We ran r²SCAN on Ti2In2N in P-3m1 and found that its magnetic moment is 0.00 μB/atom.
We ran r²SCAN on NaCaSb3O9 in R-3 and found that its magnetic moment is 0.00 μB/atom.
When CrOF in P21/m is calculated with r²SCAN+U+rVV10, the magnetic moment is 1.00 μB/atom.
We ran r²SCAN on YPd in Pm-3m and found that its magnetic moment is 0.00 μB/atom.